Simulation summary

Task: estimate the r²SCAN result for a $\mathrm{Se_{Br}}$ center in hexagonal NaIBr$_{2}$ (P6$_{3}$/mmc) (site fraction 1/16).
Answer: calculated largest gap near E$_{F}$ 1.140 eV and calculated energy separation between the highest filled and lowest empty states 0.000 eV

Task: estimate the r²SCAN+SOC result for a $\mathrm{V_{Al}}$ (q = 0) center (site 2 of 2) in tetragonal ordered Ga$_{0.25}$Al$_{0.75}$Sb (I$\bar{4}$2m) (32-atom supercell).
Answer: calculated largest gap near E$_{F}$ 0.693 eV and calculated energy separation between the highest filled and lowest empty states 0.000 eV